Simulation summary

At the vdW-DF-cx level, an InScN₂(010) slab in C2/m (6.5 Å thin film) (remark: doubtful: it includes the strain energy of another functional's geometry) shows a surface energy per unit area of 2.36 J m-2.
At the DFT (LDA) level, the (110) surface of L10 NiZn in P4/mmm (3.8 Å film) shows a surface energy per unit area of 2.59 J m-2.
According to PW91, an Al₃As₂Sb(010) slab in Imm2 (12.5 Å thin film) (remark: doubtful: it includes the strain energy of another functional's geometry) has a surface energy per unit area of 0.71 J m-2.
According to PET-OMat-S (machine-learned potential), a Pt₂GeSi(100) slab in Pmma (4.9 Å thin film) has a surface energy per unit area of 0.50 J m-2.